Computed values

Q: What does PET-OMat-S (machine-learned potential) give for Ag1 Au3 Ti2 (#74) (remark: doubtful: the cell and its end members may not have kept one structure)?
A: The formation energy referenced to the P4/nmm phases of TiAg2 and TiAu2 is -46.17 meV/atom.

Task: estimate the OFR2 result for Ag3 Au5 Ti4 (#44) (remark: doubtful: it includes the strain energy of another functional's geometry).
Answer: formation energy referenced to the P4/nmm phases of TiAg2 and TiAu2 -6.141 meV/atom